compound, system, theory, remark, "q(EF = E_VBM), a-InGaZnO4 [e]", stable charge state at the CBM of amorphous InGaZnO4 [e]
oxygen vacancy near the a-SiO2/a-InGaZnO4 interface (model 2), "3.4 Å deep in the a-InGaZnO4 layer measured from interface 2, bonded to 1 Ga, 1 In and 1 Zn", DFT-r2SCAN, one site in one model; shallow levels aren't counted; includes a wider rearrangement of the stack; a lower structure may be missing, 2, 0.00
substitutional Al on an Ga site near the amorphous Al2O3/amorphous InGaZnO4 interface, "within non-crystalline InGaZnO4, 2.2 Å from interface no. 1", DFT-r2SCAN, one site in one model; shallow levels aren't counted; includes a wider rearrangement of the stack, 2, 0.00